Calculated properties

| formula | symmetry | theory | volume [Å³/atom] |
|---|---|---|---|
| ZnC2N2S2 | No. 15 | PBEsol | 17.2 |